Computed values

compound & symmetry & case & functional & remark & change in the relaxed work of separation per Y atom (its segregation energy from the crystal to the new surface, negative if it embrittles) [eV] & relative change in the relaxed work of separation (from the pure crystal's) [%] \\
\hline
copper & Fm-3m & decohesion at a (100) layer of yttrium atoms substituting for copper, 3.92 Y atoms/nm² (1 per 4 primitive surface cells), charge-neutral supercell, cleaved between atomic layers 1.79 Å apart & r²SCAN+rVV10 on r²SCAN geometries & the same calculation in r2SCAN missed its lab check & -2.17 & -33.4 \\